| crystal | symmetry | method | magnetization M [μB per atom] |
|---|---|---|---|
| Cu3FeSb2 | P4mm | WC | 0.47 |